Computed values

the (111) IrPt8Zn2Al surface (space group P4/mmm, no. 123) was studied in DFT-r2SCAN, where its vacuum work function equals 4.98 eV.
LiBa2B5O10 (space group P21/m, no. 11) was studied in DFT-HSE06, where its calculated bandgap equals 6.67 eV.
the (101) Sc4HfSiO4(AsO4)4 surface (space group Imma, no. 74) was studied in DFT-r2SCAN, where its specific surface energy equals 1.01 J m⁻².
TaPd24Cu2Zn10Al11 (space group P-3m1) was studied in DFT-r2SCAN, where its ρ_calc equals 9.34 g cm⁻³, its decomposition energy (negative if stable) equals 30 meV per atom, its crystal binding energy relative to isolated atoms equals 4.20 eV/atom and its N(EF) equals 0.34 per eV per atom.
Within DFT-r2SCAN, Sb3AsI12Br8Cl24 (space group P1, no. 1) is found to have a clamped-ion permittivity ε∞ computed with the r2SCAN functional of 4.66.
Within r²SCAN+U, Fe3V2O8(AsO4) (space group Cmcm, no. 63) is found to have a shear modulus G of 57 GPa and a Young modulus of 143 GPa.
Within r²SCAN+rVV10, SbC2N2F5 (space group Cmcm) is found to have a B0 of 13 GPa.
A Cl interstitial defect in MgAl2SiO6 (space group R3, no. 146) was studied in r²SCAN+rVV10, against HSE06's band edges, where its donor ionization energy equals 4.13 eV, its acceptor level above the VBM equals 4.07 eV and its deepest defect transition level, from the nearer of the VBM and CBM equals 3.87 eV.